## monoclinic (P21/c) ZrO2 with Al on 3.12% of cation sites and F on 1.56% of anion sites, fully relaxed, single Zr31AlO63F SQS
HSE06 on r2SCAN+rVV10 geometries results
remark: not checked against measurements
shift of the highest occupied level from its position in the polar Pca2_1 phase, using anion alignment: 0.05 eV
conduction-band offset relative to the polar Pca21 phase (anion-aligned): -0.29 eV

## P42/nmc ZrO2 containing 6.25 cation% Si and non-compensating O vacancies on 3.12% of the O sublattice, fully relaxed, single Zr30Si2O62 SQS
HSE06 on r2SCAN+rVV10 geometries results
remark: not checked against measurements
shift of the highest occupied level from its position in the polar Pca2_1 phase, using anion alignment: 0.05 eV
conduction-band offset relative to the polar Pca21 phase (anion-aligned): 0.03 eV

## P21/c-phase HfO2 doped with tantalum (12.5% of cation sites), charge-balanced by cation vacancies (3.12% of cation sites), fully relaxed, single Hf27Ta4O64 SQS
HSE06 on r2SCAN+rVV10 geometries results
remark: not checked against measurements
shift of the highest occupied level from its position in the polar Pca2_1 phase, using anion alignment: -0.07 eV
conduction-band offset relative to the polar Pca21 phase (anion-aligned): -0.04 eV

## antipolar orthorhombic (Pbca) Hf0.5Zr0.5O2 with Gd on 6.25% of the cation sites, Ti on 3.12% of the cation sites and compensating vacancies on 1.56% of the O sites, stress-free, one quasi-random Zr15Hf14Gd2TiO63 cell
HSE06 on r2SCAN+rVV10 geometries results
remark: not checked against measurements; 4f levels left out
shift of the highest occupied level from its position in the polar Pca2_1 phase, using anion alignment: -0.14 eV
conduction-band offset relative to the polar Pca21 phase (anion-aligned): 0.36 eV

## Hf0.5Zr0.5O2 with the monoclinic P21/c structure and dual cation substitution by Ga (12.5%) and Ta (12.5%), fully relaxed, single Hf12Zr12Ga4Ta4O64 SQS
HSE06 on r2SCAN+rVV10 geometries results
remark: not checked against measurements
shift of the highest occupied level from its position in the polar Pca2_1 phase, using anion alignment: 0.00 eV
conduction-band offset relative to the polar Pca21 phase (anion-aligned): -0.27 eV

## antipolar orthorhombic Pbca HfO2 with cation fractions of 3.12% scandium and 3.12% tantalum, fully relaxed, single Hf30ScTaO64 SQS
HSE06 on r2SCAN+rVV10 geometries results
remark: not checked against measurements
shift of the highest occupied level from its position in the polar Pca2_1 phase, using anion alignment: -0.13 eV
conduction-band offset relative to the polar Pca21 phase (anion-aligned): -0.07 eV

## antipolar orthorhombic (Pbca) Hf0.5Zr0.5O2 with Ga on 6.25% of the cation sites and compensating vacancies on 1.56% of the O sites, stress-free, one quasi-random Hf15Zr15Ga2O63 cell
HSE06 on r2SCAN+rVV10 geometries results
remark: not checked against measurements
shift of the highest occupied level from its position in the polar Pca2_1 phase, using anion alignment: 0.00 eV
conduction-band offset relative to the polar Pca21 phase (anion-aligned): 0.11 eV

## La/Sc co-doped Hf0.5Zr0.5O2 (3.12/3.12 cat.%, antipolar o-phase, Pbca) with 1.56% of its O sites vacant for charge balance, fully relaxed, single Hf15Zr15LaScO63 SQS
HSE06 on r2SCAN+rVV10 geometries results
remark: not checked against measurements
shift of the highest occupied level from its position in the polar Pca2_1 phase, using anion alignment: -0.08 eV
conduction-band offset relative to the polar Pca21 phase (anion-aligned): 0.25 eV

## Sc-doped m-Hf0.5Zr0.5O2 (P21/c), 18.8 cat% Sc, with 4.69% compensating O vacancies, fully relaxed, single Hf13Zr13Sc6O61 SQS
HSE06 on r2SCAN+rVV10 geometries results
remark: not checked against measurements; the polar phase is strongly distorted; a more distorted form of the stress-free polar phase is lower
shift of the highest occupied level from its position in the polar Pca2_1 phase, using anion alignment: -0.07 eV
conduction-band offset relative to the polar Pca21 phase (anion-aligned): -0.30 eV

## Co-doped m-Hf0.5Zr0.5O2 (P21/c), 9.38 cat% Co, with 4.69% compensating O vacancies, fully relaxed, single Zr15Hf14Co3O61 SQS
HSE06 on r2SCAN+rVV10 geometries results
remark: not checked against measurements
shift of the highest occupied level from its position in the polar Pca2_1 phase, using anion alignment: -0.20 eV
conduction-band offset relative to the polar Pca21 phase (anion-aligned): 0.19 eV

## tetragonal P42/nmc phase of ZrO2 with 6.25% Si on cation sites, the dopants filling neighbouring cation planes one after another, planes normal to the polar phase's c axis, Zr30Si2O64 periodic cell, no epitaxial constraint, relaxed lattice
HSE06 on r2SCAN+rVV10 geometries results
remark: not checked against measurements
shift of the highest occupied level from its position in the polar Pca2_1 phase, using anion alignment: -0.44 eV
conduction-band offset relative to the polar Pca21 phase (anion-aligned): 0.13 eV

## Al-Nb co-doped Pbcn HfO2 (3.12 cat.% Al, 3.12 cat.% Nb), fully relaxed, single Hf30AlNbO64 SQS
HSE06 on r2SCAN+rVV10 geometries results
remark: not checked against measurements
shift of the highest occupied level from its position in the polar Pca2_1 phase, using anion alignment: -0.30 eV
conduction-band offset relative to the polar Pca21 phase (anion-aligned): 0.22 eV

## HfO2:Gd,Sc (P21/c monoclinic), Gd on 6.25% and Sc on 6.25% of cation sites, compensating vacancies on 3.12% of O sites, fully relaxed, single Hf28Gd2Sc2O62 SQS
HSE06 on r2SCAN+rVV10 geometries results
remark: not checked against measurements; 4f levels left out
shift of the highest occupied level from its position in the polar Pca2_1 phase, using anion alignment: -0.05 eV
conduction-band offset relative to the polar Pca21 phase (anion-aligned): 0.31 eV

## 6.25 cat.% Y + 3.12 cat.% Ce co-doped tetragonal Hf0.5Zr0.5O2 (P42/nmc) with compensating O vacancies on 1.56% of O sites, fully relaxed, single Zr15Hf14Y2CeO63 SQS
HSE06 on r2SCAN+rVV10 geometries results
remark: not checked against measurements
shift of the highest occupied level from its position in the polar Pca2_1 phase, using anion alignment: -0.09 eV
conduction-band offset relative to the polar Pca21 phase (anion-aligned): 0.32 eV

## monoclinic (P21/c) HfO2 with Si on 6.25% of the cation sites and uncompensated vacancies on 3.12% of the O sites, stress-free, one quasi-random Hf30Si2O62 cell
HSE06 on r2SCAN+rVV10 geometries results
remark: not checked against measurements
shift of the highest occupied level from its position in the polar Pca2_1 phase, using anion alignment: -1.18 eV
conduction-band offset relative to the polar Pca21 phase (anion-aligned): -0.33 eV

## monoclinic (P21/c) ZrO2 with Yb on 6.25% of the cation sites and compensating vacancies on 1.56% of the O sites, stress-free, one quasi-random Zr30Yb2O63 cell
HSE06 on r2SCAN+rVV10 geometries results
remark: not checked against measurements; 4f levels left out
shift of the highest occupied level from its position in the polar Pca2_1 phase, using anion alignment: -0.01 eV
conduction-band offset relative to the polar Pca21 phase (anion-aligned): 0.16 eV